Computed values

Calculations on monoclinic CsH₂PO₄ (space group P2₁/m) with mBJ yield a calculated largest energy gap near the Fermi level of 8.357 eV and a calculated occupied-unoccupied gap of 8.357 eV.
With PBE, we obtain for a neutral P interstitial in AgP2 (space group P21/c) (24-atom cell) (remark: doubtful) a calculated largest energy gap near the Fermi level of 0.325 eV.
With HSE06, we obtain for Ba₂ZrPbO₆ (space group I4/m) a calculated largest energy gap near the Fermi level of 3.692 eV and a calculated occupied-unoccupied gap of 3.692 eV.
Calculations on a substitutional boron impurity at the silicon site (site 4 of 6) in ordered Si₀.₅Ge₀.₅ (space group P3m1) (1/18 substitution) with RPBE yield a calculated largest energy gap near the Fermi level of 0.246 eV and a calculated occupied-unoccupied gap of 0.000 eV. In the lab, Si0.5Ge0.5 (alloy, amorphous) shows an optical gap of 1.43 eV (film, hydrogenated a-Si,Ge:H, about 50 at.% Ge, magnetron sputtered, Tauc plot).